First-principles data

We ran r2SCAN+rVV10 on Hg6TiAs4Cl7 (Pa-3) and found that its net magnetization is 0.00 μ_B/atom. We ran r2SCAN on Zr3MnGa3Ge2 (P-62m) and found that its V_zz(Zr) is 2.36 ×10²¹ V/m², its η of the EFG at Zr is 0.59, its unsigned quadrupole coupling constant (QCC) of Zr is 10.0 MHz, its highest pure quadrupole resonance frequency of zirconium is 2.84 MHz, its V_zz(Mn) is 1.69 ×10²¹ V/m² and its η of the EFG at Mn is 0.19. When Cs3MoS3 (C2/m) is calculated with r2SCAN+rVV10, the hole effective mass along the a axis is 2.5 mₑ, the hole mass along the b-axis is 3.8 mₑ and the m_h* (⊥ ab plane) is 6.7 mₑ. We ran r2SCAN on YSc3Ru2 (P4/mmm) and found that its V/N is 20.5 Å^3/atom.